Simulation summary

[r²SCAN] ordered Ge0.25Si0.75O2 in P3221, trigonal, neutral O vacancy defect (Vac_O), 6c site (0.06, 0.85, 0.56), under O-rich conditions: formation enthalpy = 4.27 eV
[r²SCAN] ordered Hf0.5Ti0.5O2 in P1, triclinic, neutral Ti vacancy defect (Vac_Ti), under Ti-rich growth conditions, 1a site at x = 0.0, y = 0.38, z = 0.24: formation enthalpy = 14.31 eV
[r²SCAN] hexagonal TaB2, neutral B vacancy defect (Vac_B), boron-rich environment: formation enthalpy = -0.59 eV
[r2SCAN+rVV10] BaS6 in Pbca, orthorhombic, neutral Ba vacancy defect (Vac_Ba), barium-rich environment: formation enthalpy = 6.34 eV
[r2SCAN+U] Ca3ZnCoO6 in C2/c, monoclinic, neutral Ca vacancy defect (Vac_Ca), lattice site 4e, (x, y, z) = (0, 0.12, 0.25), at the Ca-rich chemical potential: formation enthalpy = 9.12 eV
[r²SCAN] pyroxene-type BiGaO3, neutral O vacancy defect (Vac_O), 8f (0.1, 0.23, 0.95), under oxygen-rich growth conditions: formation enthalpy = 4.05 eV
[r²SCAN] Gd2Si2O7 in Pnma, neutral Gd vacancy, Gd-rich: formation enthalpy = 16.09 eV
[r²SCAN] SrNbF7 in P21/m, monoclinic, neutral Sr vacancy defect (Vac_Sr), strontium-rich environment: formation enthalpy = 15.54 eV
[r²SCAN] hafnon (HfSiO4), neutral Si vacancy defect (Vac_Si), silicon-rich environment: formation enthalpy = 13.75 eV
[r²SCAN] CrCoSi in Pnma, neutral Cr vacancy, Cr-rich: formation enthalpy = 2.58 eV
[r²SCAN] ZrCo6Ge6 in P6/mmm, hexagonal, neutral Zr vacancy defect (Vac_Zr), zirconium-rich environment: formation enthalpy = 1.60 eV
[r2SCAN+U] V5W3O20 in P1, triclinic, neutral vanadium vacancy defect (Va_V), under V-rich growth conditions, 1a site at x = 0.82, y = 0.34, z = 0.8: formation enthalpy = 7.75 eV